First-principles data

1. CH2NHC on Ru(10-11): optB88-vdW//rev-vdW-DF2 (remark: the same calculation in rev-vdW-DF2 missed its lab check) formation energy E_f with respect to gaseous CH4, NH3 and H2 1.71 eV
2. isolated Ru atom on pristine W2N(001) (tetragonal, prototype β-Mo2N): r2SCAN+rVV10 (remark: this method missed its lab check on metal adatoms; the adatom is metastable, as it's lower once it enters or rearranges the surface; the slab's magnetism may be an artefact; the surface is metastable, as it has a lower form) E_b of the adatom relative to the free atom (negative = bound) -5.659 eV